formula	space group	system	method	θ_D from elastic constants [K]
LaRh2ZnIn2	Cccm	-	PET-OMat-S (machine-learned potential)	233.2
Mg2Na2SbAs	P4mm	(1,1) superlattice	HSE06 hybrid DFT	277.8
ZnIrScY	F-43m	-	DFT (PBEsol)	248.6
CdAg2SiSeTe3	Cm	-	HISS	183.8
Cs4Au2PAs	Amm2	-	PET-MAD-S 1.6 (machine-learned potential)	106.8
BaRaSe2	R-3m	-	SOGGA	189.6
In4P3Sb	Pmm2	-	PET-OMat-S (machine-learned potential)	255.9
Al2BAs3	I-4m2	-	DFT (PBEsol)	426.7
Ti2V2CN3	Pm	-	DFT (PBEsol)	945.0
CsRb2Ir3Te6	Cm	-	DFT (PBEsol)	198.5
PtNbSi	Pnma	-	r2SCAN meta-GGA	381.1
Cd2Mg2S3Te	Cmmm	-	r2SCAN meta-GGA	334.5